First-principles data

| crystal | symmetry | method | result |
|---|---|---|---|
| C8H16MnN6O8 | P21/c | r²SCAN+rVV10 | N 2p electron count per atom (filled states) 3.8; centre of gravity of the occupied N 2p states with respect to the top of the valence band -5.28 eV; H 1s electron count per atom (filled states) 0.4; centre of gravity of the occupied H 1s states with respect to the top of the valence band -8.74 eV |
| FeBiIO₆ | P3̄1c | r2SCAN meta-GGA | Bi 6s electron count per atom (filled states) 1.8; centre of gravity of the occupied Bi 6s states with respect to the top of the valence band -9.55 eV; Bi 6p electron count per atom (filled states) 1.2; centre of gravity of the occupied Bi 6p states with respect to the top of the valence band -5.40 eV; Fe 3d electron count per atom (filled states) 5.8; centre of gravity of the occupied Fe 3d states with respect to the top of the valence band -4.56 eV |
| Au₆Y₅La | Cmmm | r2SCAN meta-GGA | La 5d electron count per atom (filled states) 2.4; mean energy of the filled lanthanum 5d states measured from the Fermi level -2.47 eV; La 4f electron count per atom (filled states) 0.2; mean energy of the filled lanthanum 4f states measured from the Fermi level -2.19 eV; Y 4d electron count per atom (filled states) 2.1; mean energy of the filled yttrium 4d states measured from the Fermi level -2.60 eV |
| CuNaSe₂ | Pnnm | r2SCAN meta-GGA | Cu 3d electron count per atom (filled states) 9.5; centre of gravity of the occupied Cu 3d states with respect to the top of the valence band -2.94 eV; Se 4p electron count per atom (filled states) 4.8; centre of gravity of the occupied Se 4p states with respect to the top of the valence band -2.25 eV |
| PtFe₃ | R3̄m | r2SCAN meta-GGA | Fe 3d electron count per atom (filled states) 6.7; mean energy of the filled iron 3d states measured from the Fermi level -2.89 eV; Pt 5d electron count per atom (filled states) 9.0; mean energy of the filled platinum 5d states measured from the Fermi level -4.33 eV |
| TiNpSr₂O₆ | C2/m | r²SCAN+U | Np 6d electron count per atom (filled states) 1.6; centre of gravity of the occupied Np 6d states with respect to the top of the valence band -4.15 eV; Np 5f electron count per atom (filled states) 3.8; centre of gravity of the occupied Np 5f states with respect to the top of the valence band -0.98 eV; Ti 3d electron count per atom (filled states) 1.9; centre of gravity of the occupied Ti 3d states with respect to the top of the valence band -4.30 eV |
| RuTa₅ | C2/m | r2SCAN meta-GGA | Ta 5d electron count per atom (filled states) 4.0; mean energy of the filled tantalum 5d states measured from the Fermi level -2.05 eV; Ru 4d electron count per atom (filled states) 7.3; mean energy of the filled ruthenium 4d states measured from the Fermi level -2.91 eV |
| Cu₂IBr | I4̄2d | r²SCAN+rVV10 | Cu 3d electron count per atom (filled states) 9.9; centre of gravity of the occupied Cu 3d states with respect to the top of the valence band -1.61 eV; I 5p electron count per atom (filled states) 5.4; centre of gravity of the occupied I 5p states with respect to the top of the valence band -4.11 eV; Br 4p electron count per atom (filled states) 5.5; centre of gravity of the occupied Br 4p states with respect to the top of the valence band -4.92 eV |